First-principles data

We ran GGA-PBE on ordered Cd1.5Zn1.5As2 (P-42m) (remark: doubtful) and found that its density of states within about 0.2 eV of the Fermi energy is 0.208 states/eV per atom. We ran GGA-PBEsol on ordered Hf0.25Zr0.75O2 (Pm) (remark: doubtful) and found that its effective mass of electrons is 1.76 mₑ. When VMo4Si10 (I4/mmm) (at 7.5 GPa) is calculated with PET-OMAD-S (machine-learned potential), the atomic volume is 12.7 Å³/atom. When In3P2As (Imm2) is calculated with DFT-LDA (remark: doubtful: it includes the strain energy of another functional's geometry), the ΔEf is -0.21 eV per atom.